1. NaLiNb2O6 (space group R3), (0001)-plane biaxial strain: +2%: DFT (PBEsol) volume 11.7 Å^3/atom
2. Hg2SSe (space group P3m1): DFT (r2SCAN) volume 27.9 Å^3/atom